{"compound": "RbSbSe", "space_group": "Pnma", "method": "optB86b-vdW", "V/N [Å³/atom]": 36.2}